Formula & Space group & System & Functional & Remark & Result \\
\hline
Cd$_3$SeTe$_2$ & #119 & neutral cadmium vacancy (next to 4 Te), 30 atoms/cell & DFT (PBEsol) & doubtful: the moment doesn't fit the electron count, so bands are partly filled on this k-mesh & net spin moment of the cell 0.738 μB; largest spin moment on one atom 0.047 μB \\
LiF (lithium fluoride) & #139 & cadmium substituting for lithium, +0.5% biaxial strain in the (001) plane, 1/16 doping & DFT-LDA & - & net spin moment of the cell 0.984 μB; largest spin moment on one atom 0.437 μB \\
NiSb2O4 & P42/mbc & Ge substituting for Sb, 1 in 8 & DFT (PBE) & not the ground state & net spin moment of the cell 7.001 μB; largest spin moment on one atom 1.397 μB \\
Li$_2$S (lithium sulfide) & #71 & neutral lithium vacancy, biaxial ε$_∥$ = +3.6% on (110), 24 atoms/cell & DFT (PBEsol) & doubtful & net spin moment of the cell 0.322 μB; largest spin moment on one atom 0.047 μB \\
TiSi2C3 & P63mc & N substituting for C (next to 4 Si), 5.56% N & r2SCAN meta-GGA & doubtful: the moment doesn't fit the electron count, so bands are partly filled on this k-mesh & net spin moment of the cell 0.840 μB; largest spin moment on one atom 0.151 μB \\
α-quartz silica & #154 & fluorine substituting for oxygen, 1 out of 18 & mBJ & - & net spin moment of the cell 1 μB; largest spin moment on one atom 0.345 μB \\
ordered Mg$_{0.25}$Zn$_{0.75}$O & #38 & neutral magnesium vacancy, 32 atoms/cell & DFT-LDA & - & net spin moment of the cell 1.958 μB; largest spin moment on one atom 0.254 μB \\
InGa$_3$Al$_2$N$_6$ & #8 & manganese substituting for aluminum (site 1 of 2), dopant: Mn, 16.7% & DFT (PBE) & - & net spin moment of the cell 4 μB; largest spin moment on one atom 3.090 μB \\
NiGa$_2$O$_4$ (nickel gallate) & #160 & lithium substituting for nickel (4-fold site), 1 out of 4 & DFT (PBE) & - & net spin moment of the cell 1 μB; largest spin moment on one atom 1.600 μB \\
ordered Hf$_{0.25}$Ti$_{0.75}$O$_2$ & #65 & niobium substituting for titanium (site 1 of 2), 1 out of 6 & DFT (PBE) & - & net spin moment of the cell 1 μB; largest spin moment on one atom 0.179 μB \\
Ge$_5$Si$_7$ & #8 & neutral silicon vacancy (site 5 of 7), 36 atoms/cell & DFT (PBEsol) & doubtful & net spin moment of the cell 0.333 μB; largest spin moment on one atom 0.062 μB \\
Sn$_3$Ge$_2$SiN$_8$ & #6 & neutral tin vacancy (site 1 of 3), 28 atoms/cell & r2SCAN+rVV10 & - & net spin moment of the cell 4 μB; largest spin moment on one atom 0.674 μB \\
Si5C3 & P-43m & In substituting for Si (next to 4 Si), 1 in 20 & DFT (PBE) & doubtful: the moment doesn't fit the electron count, so bands are partly filled on this k-mesh & net spin moment of the cell 0.852 μB; largest spin moment on one atom 0.132 μB \\
6H-silicon carbide & - & phosphorus substituting for silicon (site 2 of 3), 1 out of 24 & vdW-DF2 & doubtful & net spin moment of the cell 0.329 μB; largest spin moment on one atom 0.047 μB \\
MgGa$_2$GeN$_4$ & #25 & neutral magnesium antisite on the germanium site, 32 atoms/cell & DFT (PBEsol) & doubtful & net spin moment of the cell 0.447 μB; largest spin moment on one atom 0.141 μB \\
GeSiN$_2$O & #8 & neutral germanium vacancy, biaxially strained by -2.25% in the (100) plane (ordered-cell indices), supercell of 30 atoms & DFT (PBEsol) & - & net spin moment of the cell 3.999 μB \\
FeSbO$_4$ (iron antimonate) & #65 & neutral iron vacancy, 24 atoms/cell & optB88-vdW & doubtful: the moment doesn't fit the electron count, so bands are partly filled on this k-mesh & net spin moment of the cell 3.751 μB; largest spin moment on one atom 2.454 μB \\
SrTiO$_3$ (strontium titanate) & #160 & bismuth substituting for titanium, 1 out of 7 & r2SCAN+rVV10 & - & net spin moment of the cell 1 μB; largest spin moment on one atom 0.130 μB \\
Ga$_4$Al$_3$PAs$_6$ & #160 & germanium substituting for gallium (site 1 of 4), dopant: Ge, 25% & LAK & doubtful & net spin moment of the cell 0.055 μB; largest spin moment on one atom 0.018 μB \\
MgMn$_3$F$_8$ & #71 & neutral fluorine vacancy (site 3 of 3), 24 atoms/cell & DFT (PBE) & doubtful & net spin moment of the cell 10.95 μB \\
ZrSi$_5$N$_8$ & #82 & neutral interstitial nitrogen, 28 atoms/cell & AM05 & - & net spin moment of the cell 1 μB; largest spin moment on one atom 0.268 μB \\
ordered Ga$_{1.5}$Al$_{0.5}$O$_3$ & #146 & neutral aluminum vacancy, 40 atoms/cell & DFT (PBE) & - & net spin moment of the cell 3 μB; largest spin moment on one atom 0.339 μB \\
pyrite-type osmium disulfide & #205 & tantalum substituting for osmium, dopant: Ta, 25% & SCAN & doubtful & net spin moment of the cell 0.000 μB; largest spin moment on one atom 0.000 μB \\
CrO$_3$ (chromium trioxide) & #40 & neutral oxygen vacancy (site 2 of 3), 32 atoms/cell & r2SCAN+rVV10 & - & net spin moment of the cell 2 μB \\